First-principles data

1. pair of neutral I and Ir atoms in vacuum, lowest electronic state found, spin-unrestricted: scalar-relativistic r²SCAN ⟨S²⟩ value at R = 0.9 Å 0.00, ⟨S²⟩ value at R = 1 Å 0.00, ⟨S²⟩ value at R = 1.1 Å 0.00, ⟨S²⟩ value at R = 1.2 Å 2.01, ⟨S²⟩ value at R = 1.3 Å 2.01, ⟨S²⟩ value at R = 1.4 Å 2.01
2. the aqueous oxidation of the Ga-P bond of GaCl2(H2O)-PH2 (a cluster model of GaP) by Br2, 3 further explicit waters, etchant at 1 mol/L, multistep oxidation: PBE0-D3(BJ)/SMD//B3LYP-D4 (remark: this method missed its lab check; includes the metal's uptake of water; the metal may hold too few waters) ΔGRC relative to isolated reactants (T = 25 °C) -9.8 kJ mol⁻¹, Gibbs energy of the first transition state relative to the separated reactants (P-Br forms and Br-Br breaks, 25 °C) 11.9 kJ/mol, Gibbs energy of the intermediate relative to the separated reactants (with the bond whole and no new group other than water on the metal after the oxidant has split, 25 °C) -148.3 kJ/mol, Gibbs free energy of the product complex relative to the separated reactants at 25 °C -239.7 kJ mol⁻¹
3. the reaction CHNH2* → NH2* + CH* on Si-terminated NbSi2(10-12): r²SCAN+rVV10//rev-vdW-DF2 (remark: the same calculation in rev-vdW-DF2 missed its lab check; the surface itself rearranges) Ea from the adsorbed reactant 0.94 eV
4. adsorbed Cu cluster of 4 atoms on alpha-cristobalite SiO₂ (101) having 4.9 Si-H sites per nm², lowest form found, unreacted with the surface: rev-vdW-DF2 (remark: the same calculation in r2SCAN+rVV10 missed its lab check; rests on an intact structure that is metastable against reacting with the surface; a cluster changed between flat and heaped in this method) Eb = [n E_adatom/slab − E_cluster/slab − (n − 1) E_slab]/n 1.66 eV, energy cost of splitting off one atom as an isolated adatom 2.74 eV, energy per metal atom referenced to the bulk phase of the metal 1.77 eV, binding energy per atom relative to free atoms (positive = bound) 1.83 eV, splitting energy into 2-atom + 2-atom adsorbed clusters 1.74 eV
5. amorphous In-Ga-Zn oxide (In:Ga:Zn = 1:1:2), O atom (bonded to 2 Ga and 1 Zn; to 1 In and 2 Ga without the defect; 2.88 Å from the defect) at interstitial H (charge -1; as a hydroxyl; nearest metals In at 2.5 Å, In at 2.6 Å, Zn at 2.6 Å, Zn at 2.8 Å and In at 2.9 Å): HSE06 on r²SCAN geometries (remark: such values missed their lab check; a learned potential made the glass; metals trap two of the electrons, and in HSE06 such forms are almost never as stable as charge +1; the sign means little, as η is near 1) ¹⁷O quadrupole coupling constant (C_Q) -4.77 MHz
6. the gas-phase abstraction ScBr3 + H → ScBr2 + HBr: PBE0-D3(BJ)//ωB97X-D3(BJ) (remark: the same calculation in ωB97M-V missed its lab check on activation energies; the saddle lies below the separated products) activation enthalpy at 298 K relative to the separated reactants on the doublet surface 7.6 kJ mol⁻¹
7. otherwise H-covered Si(001)-2×1, reaction Si2H6(g) → Si2H5* + H* (dissociative adsorption) at the two atoms of one dimer (bare Si and bare Si), 2.36 nm² cell: transition-state theory on HSE06-D3(BJ)//r²SCAN+rVV10 with a ωB97M-V cluster correction (remark: r2SCAN+rVV10 missed its lab check on barriers) common logarithm of the rate constant in s⁻¹ for the adsorbed reactant to cross the barrier at 800 °C 11.0, common logarithm of the rate constant in s⁻¹ for the adsorbed reactant to cross the barrier at 1000 °C 11.2
8. gaseous C3F3, name: trifluoropropargyl radical: r²SCAN-D4//ωB97X-D3(BJ) (remark: this method's mean absolute error is over its lab check's limit) AEA 1.83 eV